Calculations on the reaction Rh(CH2CHCH2)3* → Rh(CH2CHCH2)2(CH2CHCH)* + H* on Rh(100) with r²SCAN+rVV10//rev-vdW-DF2 (remark: this method puts whole depositions too far uphill; a bond is so stretched that an adsorbate may be little more than its pieces) yield an energy of reaction with all species adsorbed separately of -0.62 eV.
With r²SCAN on r²SCAN+rVV10 geometries, we obtain for the reaction Ga-O + H2 → Ga-H + H-O of one molecule with one Ga-O bond in a-Ga2O3 (at one 1.78 Å bond selected for low transition-state and product energies, attacked Ga coordinated by 4 O, leaving O by 2 Ga, Ga–O–Ga angle 140°) (remark: the same calculation in r2SCAN+rVV10 missed its lab check on reaction energies; a learned potential made the glass; other bonds change too; the search is unsure in glasses with a metal; reducing the cations instead may be far more favourable; the attacked bond doesn't fully break) a reaction energy ΔE referenced to the isolated molecule and the bare glass, negative if favorable of -0.52 eV.